With r²SCAN, we obtain for a (210)-oriented alpha-ZrSi surface a work function φ of 4.13 eV.
Calculations on the (101) surface of MnNiAl2 (P4/mmm) with r²SCAN yield a work function φ of 4.28 eV.
With r²SCAN, we obtain for the (101) face of vanadium carbide V₅C₂ (No. 2) a work function φ of 3.45 eV.
With r²SCAN, we obtain for a (112)-oriented intermetallic SrPd₂Zn₂ surface (No. 139) a work function φ of 3.60 eV.